Computed values

Q: What does r2SCAN+rVV10 give for (110)-oriented silicon terminated with one hydrogen per topmost surface atom (lateral cell area: 1.25 nm²)?
A: The highest occupied level of the slab (relative to vacuum) is -5.30 eV and the lowest unoccupied level of the slab (relative to vacuum) is -3.23 eV.

Task: estimate the HSE06 on r2SCAN geometries result for an O atom (bonded to 1 In and 2 Zn at 1.83 to 2.04 Å) in amorphous InGaZnO_x (In/Ga/Zn molar ratio 1/1/2) (non-defective cell, melt-quench realization 6) (remark: such values missed their lab check; a learned potential made the glass).
Answer: quadrupole coupling C_Q of ¹⁷O 5.17 MHz

Q: What does DD-PBE0 on HSE06 geometries give for a defect pair of a missing Ga atom and substitutional W on the In site in ZnGaInO4 (P2/m, no. 10) (Ga and Zn ordered in rows, charge +2, spin 1, on the In site with 6 O at a mean 2.19 Å, about C1 symmetry, nucleus: O with 2 Ga at 1.89 to 2.17 Å and 2 Zn at 1.98 to 1.99 Å, 4.27 Å from the atom with the most spin)?
A: The isotropic ¹⁷O hyperfine coupling a is -10.4 MHz, the axial ¹⁷O hyperfine coupling b (A∥ = a + 2b) is -6.22 MHz and the net spin on the atom (in its Voronoi cell) is 0.070 electrons.

Q: What does RPBE give for a single Co adatom on Al(1 ML, pseudomorphic)/Ru(0001) (remark: not checked against measurements; functionals disagree on its spin; the added element's arrangement is assumed)?
A: The hopping diffusion barrier in the easiest direction is 0.197 eV.

Q: What does r2SCAN on r2SCAN+rVV10 geometries give for a Cl atom (bonded to 2 Ir of the surface) of reacted SiCl4 (split into Cl3Si (on Ir and O) and Cl (on Ir)) on p(2×2)-O/Ir(111) (0.25 ML, fcc hollow) (surface coverage 0.98 nm⁻²) (remark: other products may be lower)?
A: The Bader charge of Cl (ground state) is -0.35 e, the Bader charge of Cl (with the core hole, counting its charge) is 0.03 e and the adsorbate's gain of Bader electrons with the core hole (which overstates the charge transfer) is 0.63.

Task: estimate the r2SCAN with semicore states result for an O atom (bonded to 1 In and 2 Zn at 1.89 to 2.06 Å) in amorphous In-Ga-Zn oxide (In:Ga:Zn = 2:1:1) (defect-free, quenched sample 7) (remark: such values missed their lab check; a learned potential made the glass).
Answer: quadrupole coupling C_Q of ¹⁷O 3.83 MHz

Q: What does optB88-vdW//rev-vdW-DF2 give for Mo((CH3)3CN)2 adsorbed on Si-terminated tetragonal MoSi2(112) (remark: the same calculation in rev-vdW-DF2 missed its lab check)?
A: The formation energy (against Mo(s), CH4(g), NH3(g) and H2(g)) is 3.78 eV.

Q: What does optB88-vdW//rev-vdW-DF2 give for the reaction cyclo[CH(SiH3)CHCHCHCH]* → cyclo[CH(SiH2)CHCHCHCH]* + H* on Sc/Si-terminated ScSi(010) (axes c < a < b) (remark: the same calculation in rev-vdW-DF2 missed its lab check; the program warned about an electronic state)?
A: The activation barrier from the adsorbed reactant is 0.29 eV and the energy of the transition state relative to the gas-phase reactant is -1.95 eV.